We ran r²SCAN on Zr2Cu2Ga (Immm) and found that its average spin moment per Zr atom including induced moments is 0.54 μ_B.

We ran r²SCAN on cubic Zr2MnRu (Fm-3m, No. 225) and found that its average spin moment per Mn atom including induced moments is 2.27 μ_B.

We ran r2SCAN+U on monoclinic Tl2VF5 (C2/c, No. 15) and found that its average spin moment per V atom including induced moments is 2 μ_B.

We ran r²SCAN on tetragonal RbMnP (P4/nmm, No. 129) and found that its average spin moment per Mn atom including induced moments is 4.55 μ_B.

When tetragonal VNi2Pt (I4/mmm, No. 139) is calculated with r²SCAN, the average spin moment per V atom including induced moments is 0.55 μ_B.

When BiMnCr2O8 (Cmmm) is calculated with r²SCAN, the average spin moment per Mn atom including induced moments is 2.78 μ_B and the average spin moment per Cr atom including induced moments is 2.39 μ_B.

We ran r²SCAN on Gd2SeCl4 (C2/c) and found that its average spin moment per Gd atom including induced moments is 7 μ_B.

We ran r²SCAN on orthorhombic Ba2IrO5 (Pnma, No. 62) and found that its average spin moment per Ir atom including induced moments is 2.76 μ_B.

We ran r2SCAN+rVV10 on triclinic OsBr5 (P-1, No. 2) and found that its average spin moment per Os atom including induced moments is 3 μ_B.

When orthorhombic V(CN2)F (Cmcm, No. 63) is calculated with r²SCAN, the average spin moment per V atom including induced moments is 1.91 μ_B.

We ran r2SCAN+U on AgZnFeF6 (P-31c) and found that its average spin moment per Fe atom including induced moments is 5 μ_B.

When tetragonal KTl2Ni2F7 (I4/mmm, No. 139) is calculated with r2SCAN+U, the average spin moment per Ni atom including induced moments is 2 μ_B.

We ran r²SCAN on BiGaRuO6 (P42nm) and found that its average spin moment per Ru atom including induced moments is 2 μ_B.

We ran r2SCAN+U on orthorhombic FrTlNiF6 (Imma, No. 74) and found that its average spin moment per Ni atom including induced moments is 2 μ_B.

We ran r²SCAN on cubic K2AgPdF6 (Fm-3m, No. 225) and found that its average spin moment per Pd atom including induced moments is 0.99 μ_B.

We ran r²SCAN on orthorhombic CrMn5 (Cmmm, No. 65) and found that its average spin moment per Cr atom including induced moments is 3.43 μ_B.